Formula  Case  Functional  Remark  A_iso(11B) of the atom with the highest spin population, q = -1 [MHz]
Si₄O₅N₂ on a Si(001) substrate  Si dangling bond (backed by three Si, a model of the Pb1 centre) with B in place of the Si near the interface, 1.1 Å into the Si from interface 2  DFT-HSE06  one site in one model; this method missed its lab check  48.0